Simulation summary

At the B3LYP-D4/C-PCM level, the third transition state in the aqueous oxidation of the Ge-Sn bond of GeF3-SnH3 (a cluster model of GeSn) by HO2⁻ (3 further explicit waters, etchant at 1 mol/L, multistep oxidation; at this point: Ge-O breaks) shows a Ge–Sn(leaving group) distance of 2.638 Å and an imaginary-mode frequency νi (magnitude) of 49 cm⁻¹.

According to B3LYP-D4/C-PCM, the first transition state in the aqueous cleavage of the Ge-Sn bond of GeH2(OH)-SnH3 (a cluster model of GeSn) by F⁻ (3 further explicit waters, etchant at 1 mol/L, direct path with no adduct; at this point: Ge-F forms, Ge-O forms and Ge-Sn breaks) has a Ge–Sn(leaving group) distance of 3.092 Å, an imaginary-mode frequency νi (magnitude) of 71 cm⁻¹, a length of the forming Ge–F bond of 1.815 Å and an angle θ between the incipient bond and the bond to the leaving group (LG) of 82 °.